PET-OMat-S (machine-learned potential) predicts that Ba₂ScTaO₆ (Fm3̄m) (in the Ba₂FeTaO₆ lattice) (remark: without LO-TO splitting) has a top optical phonon of 825 cm⁻¹.

DFT-PBEsol predicts that Si5GeSn4 (I-4m2) (remark: without LO-TO splitting) has a top optical phonon of 361 cm⁻¹.

DFT (r2SCAN) predicts that MgTiCu₂ (Fm3̄m) (remark: without LO-TO splitting) has a top optical phonon of 306 cm⁻¹.

DFT-PBEsol gives PbGe₇ (R3) (remark: without LO-TO splitting) a top optical phonon of 249 cm⁻¹.

rVV10 predicts that arsenic triselenide (As₂Se₃) (C2/m) (uniaxially strained by -1% along [010]) (remark: without LO-TO splitting) has a top optical phonon of 229 cm⁻¹.

DFT (r2SCAN) predicts that K5CuSbAs (R3m) (remark: without LO-TO splitting) has a top optical phonon of 267 cm⁻¹.

r2SCAN+D3(BJ) gives ZnIn₂ZrN₄ (I4̄) (remark: without LO-TO splitting) a top optical phonon of 691 cm⁻¹.

DFT-PBEsol predicts that Ba₂BN₂I (R3̄m) (remark: without LO-TO splitting) has a top optical phonon of 1707 cm⁻¹.

DFT-PBEsol predicts that ordered Cd₀.₆Hg₀.₄Se (R3m) (in the Cd₃Hg₂S₅ lattice) (remark: without LO-TO splitting) has a top optical phonon of 229 cm⁻¹.

DFT-PBEsol gives Ba₃SnS₄ (Pmm2) (remark: without LO-TO splitting) a top optical phonon of 247 cm⁻¹.

r2SCAN+D4 predicts that BaLuO₆I (P312) (remark: without LO-TO splitting) has a top optical phonon of 694 cm⁻¹.

DFT (LDA) predicts that gallium monoiodide (GaI) (C2/m) (remark: without LO-TO splitting) has a top optical phonon of 326 cm⁻¹.